| crystal | space group | case | method | computed band gap [eV] | measured |
|---|---|---|---|---|---|
| Ag1 C1 Sc1 Y2 | #123 | on the lattice of MgY2ScC | WC | 0.00 | - |
| K1 Rh1 Te2 | #166 | - | HSE06 hybrid DFT | 1.00 | - |
| Ag1 Pd1 Y2 | #123 | -1% biaxial strain in the (110) plane | HSE06 hybrid DFT | 0.00 | - |
| iron monosilicide (FeSi) | #221 | - | HISS | 0.00 | FeSi (ε, B20, P213): band gap = 0.06 eV |
| ceria (cerium dioxide) | - | +1.5% biaxial strain in the (111) plane | optPBE-vdW | 1.76 | unstrained CeO2 (Fm-3m): band gap = 3.2 eV (bulk) |
| Al2 Te5 | #87 | on the lattice of In2Te5 | WC | 1.35 | - |
| K1 Nb1 Se4 Tl2 | #121 | - | HSE06 hybrid DFT | 2.64 | - |
| Ba2AlNbO6 | Fm-3m | on the lattice of Ba2AlBiO6 | QSGW | 5.57 | - |
| Au2 Co1 Sc3 | #123 | on the lattice of Sc3CoPd2 | r2SCAN meta-GGA | 0.00 | - |
| Bi1 I2 O2 Y1 | #99 | +3% biaxial strain in the (001) plane | rVV10 | 1.50 | - |
| Ru3 Si2 Zn1 | #123 | - | SCAN | 0.00 | - |
| Ag1 As1 Sc2 Se2 | #119 | +3% uniaxial strain along [100] | WC | 0.97 | - |